DFT results

At the RPBE on rescaled r2SCAN geometries level, the Ru-Cl pair (Ru on Mo's site and Cl on Mo's site) in Mo (Im-3m) (108-site supercell, 3.06 Å apart, on lattice sites 2.73 Å apart, sharing no host neighbours) (remark: the same calculation in r2SCAN missed its lab check on indium's pairs in Cu and Ag) shows an Eb (positive if bound) of 0.320 eV.
At the RPBE on rescaled r2SCAN geometries level, the defect pair of arsenic and off-center fluorine, each replacing one silicon atom, in nickel monosilicide (No. 62) (MnP-type, supercell with 96 lattice sites) (remark: not checked against measurements; may include binding to the vacancy beside F; the interaction reaches far, so further shells and periodic images may matter) shows a binding energy of the lowest-energy configuration found (positive = attractive) of 0.296 eV.
At the DFT (r2SCAN) level, interstitial O paired with Cu substituting for Rh in rhodium (No. 225) (108-atom host supercell) (remark: not checked against measurements) shows a binding energy of the lowest-energy configuration found (positive = attractive) of 0.344 eV.
According to r2SCAN+rVV10, lone cesium adatom on suspended monolayer 1H-MoSe₂ with one Mo vacancy and its entire first Se coordination shell of six atoms also vacant (remark: this method missed its lab check; the empty opening is metastable) has an Eb at the lowest-energy site, relative to the free atom (positive = bound) of 3.71 eV, an ETS − E_free atom for penetration through the sheet of -2.41 eV, a most favourable site energy per Cs atom relative to bulk Cs of -2.93 eV, a transition-state energy for passing through the sheet, relative to bulk Cs of -1.63 eV, an energy relative to an adatom on the pristine sheet at its deepest site of -1.88 eV and a saddle-point energy for permeation through the sheet, relative to an adatom on the pristine sheet of -0.57 eV.
At the DFT (r2SCAN) level, the Mn-H pair (Mn on Cu's site and interstitial H) in CuAl2 (I4/mcm) (θ phase structure, 96-site supercell, 4.38 Å apart, sharing no host neighbours, H beside 2 Al) (remark: not checked against measurements; the functionals find different magnetic states) shows an Eb (positive if bound) of -0.005 eV.
At the HSE06+rVV10 on r2SCAN+rVV10 geometries level, one Ti atom on free-standing pristine monolayer 1H-WSe2, at 2% biaxial tension (remark: the same calculation in r2SCAN+rVV10 missed its lab check; at its deepest site the atom has taken the place of one W, which it pushed off) shows an Eb at the lowest-energy site, relative to the free atom (positive = bound) of 2.91 eV.
At the PBEsol on rescaled r2SCAN geometries level, interstitial H paired with W substituting for Ru in ruthenium (No. 194) (96-atom host supercell) (remark: not checked against measurements) shows a binding energy of the lowest-energy configuration found (positive = attractive) of 0.022 eV.
At the RPBE on rescaled r2SCAN geometries level, the Mn_Al–O_Ni pair with O off-center in nickel monoaluminide (No. 221) (CsCl-type, supercell with 108 lattice sites) (remark: not checked against measurements; may include binding to the vacancy beside O) shows a binding energy of the lowest-energy configuration found (positive = attractive) of 0.100 eV.
According to RPBE on rescaled r2SCAN geometries, the H-H pair (interstitial H) in Al (Fm-3m) (108-site supercell, 1.93 Å apart, sharing 3 host neighbours, one H beside 4 Al, one H beside 6 Al) (remark: not checked against measurements) has an Eb (positive if bound) of -0.095 eV.
At the DFT (r2SCAN) level, the Mo-Ti complex formed by replacing two Cu atoms with one Mo and one Ti in copper (No. 225) (108-atom host supercell) (remark: this method missed its lab check on indium's pairs in Cu and Ag; the interaction reaches far, so further shells and periodic images may matter) shows a binding energy of the lowest-energy configuration found (positive = attractive) of 0.472 eV.
According to HSE06+rVV10 on r2SCAN+rVV10 geometries, Mn adatom on freestanding perfect graphene, biaxially stretched by 2% (remark: the same calculation in r2SCAN+rVV10 missed its lab check; may not be converged) has an Eb at the lowest-energy site, relative to the free atom (positive = bound) of 0.21 eV and an ETS − E_free atom for penetration through the sheet of 8.10 eV.
According to RPBE on rescaled r2SCAN geometries, the Ti-C pair (Ti on Co's site and interstitial C) in Co (Fm-3m) (108-site supercell, 2.05 Å apart, sharing 4 host neighbours, C beside 5 Co) (remark: not checked against measurements) has an Eb (positive if bound) of -0.058 eV.
At the DFT (r2SCAN) level, the complex formed by two interstitial nitrogen atoms in ruthenium aluminide (No. 221) (CsCl-type structure, 108-site supercell, separation 3.65 Å, 1 shared host neighbour, each N with 2 Al and 4 Ru neighbours) (remark: not checked against measurements) shows an Eb (positive if bound) of -0.100 eV.
According to rev-vdW-DF2 on r2SCAN+rVV10 geometries, one O atom on free-standing monolayer 1H-WSe₂ lacking two Se atoms, one from each face and as near each other as possible (remark: barely checked against measurements) has a binding energy Eb at the lowest-energy site (with respect to the isolated atom, positive for binding) of 7.25 eV, an E_ads(½ O₂) at the deepest site of -4.19 eV and a deepest-site energy referenced to an adatom on the defect-free sheet of -4.53 eV.